DFT results

| Compound | Symmetry | Theory | 11 component of the elastic stiffness tensor in Voigt notation [GPa] | 12 component of the elastic stiffness tensor in Voigt notation [GPa] | 13 component of the elastic stiffness tensor in Voigt notation [GPa] | 22 component of the elastic stiffness tensor in Voigt notation [GPa] | 23 component of the elastic stiffness tensor in Voigt notation [GPa] | 33 component of the elastic stiffness tensor in Voigt notation [GPa] |
|---|---|---|---|---|---|---|---|---|
| monoclinic barium zinc gallium fluoride (BaZnGaF₇) | P2₁/c | r2SCAN | 91.6 | 46.0 | 52.2 | 142 | 48.1 | 96.1 |